{"compound": "HfSiO4", "space_group": "I41/amd", "system": "F on O's site next to N on O's site, charge -1, spin 1/2, about Cs symmetry, nucleus: N with 1 Si at 1.63 Å and 2 Hf at 2.06 to 2.08 Å, part of the defect, 1.63 Å from the atom with the most spin", "method": "HSE06", "remark": "this charge is never the stable one", "PAW-sphere p spin population of the atom [electrons]": 0.044}
{"compound": "monoclinic hafnium(IV) oxide", "space_group": "P2₁/c", "system": "In–Cu complex (In_Hf–Cuᵢ), charge -1, spin 1/2, about C1 symmetry, nucleus: O with 1 Cu at 1.97 Å, 2 Hf at 2.07 to 2.12 Å and 1 In at 2.20 Å, 1.97 Å from the atom with the most spin", "method": "HSE06", "remark": "this charge is never the stable one", "PAW-sphere p spin population of the atom [electrons]": 0.060}
{"compound": "α-quartz silicon(IV) oxide", "system": "Sn–Cu complex (Sn_Si–Cuᵢ), charge 0, spin 1/2, about C1 symmetry, nucleus: O with 1 Si at 1.60 Å and 1 Sn at 1.96 Å, 1.96 Å from the atom with the most spin", "method": "HSE06", "remark": "this charge is never the stable one", "PAW-sphere p spin population of the atom [electrons]": 0.082}
{"compound": "rutile titanium(IV) oxide", "system": "substitutional Ni impurity at the Ti site, charge -1, spin 1/2, about C2h symmetry, nucleus: O with 2 Ti at 1.87 to 2.02 Å and 1 Ni at 1.91 Å, 1.91 Å from the atom with the most spin, mean of 4 alike", "method": "HSE06", "PAW-sphere p spin population of the atom [electrons]": -0.030}